DFT results

Formula; Space group; Method; Result
WFe2Li4TeO12; P1, No. 1; r²SCAN+U; "convex hull distance ΔE_hull 105 meV atom⁻¹; density ρ 5.48 g/cc"
K2BiWO4(PO4); Ibca; r²SCAN shifted to the HSE06 gap; "refractive index n along [100] at λ = 589 nm 1.80; nb(589 nm) 1.84; index of refraction for c-polarized light (589 nm) 1.81"
NiTi4Si; P4/mcc, No. 124; DFT (r2SCAN); "absorption cross section per unit volume of a small sphere in water from 400 to 700 nm 14 μm²/μm³; absorption cross section per unit volume of a small sphere in water from 700 to 1350 nm 4.8 μm²/μm³"
Y3TeI7; P3m1, No. 156; r²SCAN+rVV10; volume per atom 41 Å³/atom
Na2TlPuBr6; R3; r²SCAN+rVV10; E_form -1.7 eV atom⁻¹
TcZn3Tl2F12; R-3m, No. 166; r²SCAN shifted to the HSE06 gap; "threshold energy for direct absorption of 1 per micrometer 5.43 eV; theoretical absorption edge offset above Eg 1.04 eV; threshold energy for direct absorption of 10 per micrometer 6.30 eV; α_dir(589 nm) 0.00 per μm; ideal solar cell efficiency η (thickness L = 0.5 μm, direct absorption) 0.0 %"
ordered Ba0.75Sr0.25SnO3; Pmmm, No. 47; DFT (r2SCAN); "O 2p orbital occupancy per atom 5.2; oxygen 2p band centre (filled states only, valence band top at zero) -1.76 eV"
SnIn4Mg5; P4/mmm, No. 123; DFT (r2SCAN); theoretical band gap Eg 0.0 eV
CH3Cl; Cmc2_1, No. 36; r²SCAN+rVV10; "average Bader volume of C 9.7 Å3; average Bader volume of H 5.9 Å3; average Bader volume of Cl 28.5 Å3"
C14H13AgBF4N5; P-1, No. 2; r²SCAN+rVV10; E_form -0.4 eV atom⁻¹
Cr2Ga4O9; P-3c1, No. 165; r²SCAN+U; "Ga 4s orbital occupancy per atom 0.5; gallium 4s band centre (filled states only, valence band top at zero) -6.42 eV; Ga 4p orbital occupancy per atom 0.7; gallium 4p band centre (filled states only, valence band top at zero) -4.48 eV; Cr 3d orbital occupancy per atom 4.1; chromium 3d band centre (filled states only, valence band top at zero) -2.00 eV"
NbZr2Sc3N6; C2/m, No. 12; DFT (r2SCAN); "intensity reflection coefficient at 450 nm 17 %; intensity reflection coefficient at 550 nm 63 %; intensity reflection coefficient at 633 nm 76 %; intensity reflection coefficient at 650 nm 77 %"
Pu3LaK4O12; I4/mmm, No. 139; DFT (r2SCAN); "effective density of states in the valence band at room temperature 2.7e+20 cm⁻³; separation of the two highest valence bands in the VBM spin channel 0.27 eV; absolute VBM↑–VBM↓ separation 1.40 eV"
Al3Ti2Hf2; P6/mmm, No. 191; DFT (r2SCAN); volume per atom 18 Å³/atom
AmGaTeO6; P-31c, No. 163; DFT (r2SCAN); "shortest Te–O bond length 1.93 Å; shortest Ga–O bond length 1.98 Å; shortest Am–O bond length 2.39 Å"
C22H26CuF6N6O2Si; P-1; r²SCAN+rVV10; volume per atom 9 Å³/atom
Mn2RuSi; Pmm2; DFT (r2SCAN); "N_3d(EF) of Mn in states/(eV·Mn atom) 0.51; N_4d(EF) of Ru in states/(eV·Ru atom) 0.55; N_3p(EF) of Si in states/(eV·Si atom) 0.22"
NpZnBaO5; C2/c, No. 15; DFT (r2SCAN); "shortest Zn–O bond length 1.96 Å; shortest Np–O bond length 2.03 Å; shortest Ba–O bond length 2.61 Å"
ordered Sr0.5Ca0.5Cu2Ge; P-6m2, No. 187; DFT (r2SCAN); "imaginary part of the interband dielectric function at 3 eV 8.8; imaginary part of the interband dielectric function at 5 eV 5.6"
InGa3Bi; C2/m; DFT (r2SCAN); "size of the Bi NMR quadrupolar coupling CQ 124 MHz; maximum bismuth nuclear quadrupole resonance (NQR) frequency 20.7 MHz"
Cu6Eu2P5; I4/mmm, No. 139; DFT (r2SCAN); "imaginary part of the interband dielectric function at 3 eV 13; imaginary part of the interband dielectric function at 5 eV 8.4"
MnCaI4; C2/m, No. 12; r²SCAN+U+rVV10; me* 1.30 m0
Mn2NiO4; P1, No. 1; hybrid DFT (HSE06); "max abs(m) in Mn atomic spheres 4.00 μB; max abs(m) in Ni atomic spheres 1.68 μB; max abs(m) in O atomic spheres 0.11 μB"
Ba3TiS5; I4/mcm; r²SCAN+rVV10; bulk modulus B 44 GPa